Computed values

compound; symmetry; theory; remark; magnetic moment [μB per atom]
stibioclaudetite (SbAsO3); -; HSE06+D3; -; 0.00
GdIrCu; Imma; r2SCAN; the magnetic order is undecided; 2.38
RbFeTi3O8; Cm; r2SCAN+U; -; 0.00
PbZrO3; Amm2; r2SCAN0; -; 0.00
PmBr3; P63/mmc; r2SCAN+rVV10; 4f moments left out; 0.00
Tl2Sn2S5; C2/c; r2SCAN+rVV10; -; 0.00
Ba15MgO4F24; Cm; PBE0; -; 0.00
Ta2CSe2; P-3m1; vdW-DF-cx; -; 0.00
As3TeSe2; P-3m1; r2SCAN+D4; -; 0.00
NaCl-type BaO; -; HSEsol; -; 0.00
LiTi4N5; I4/m; r2SCAN; -; 0.00
K2Nb3F9; C2/m; r2SCAN+rVV10; -; 0.00